Calculated properties

- Ba$_4$Pd$_{11}$Cd$_2$H$_2$ (C2/m), (001) surface: RPBE energy of adsorption of CO (GGA-RPBE) -1.50 eV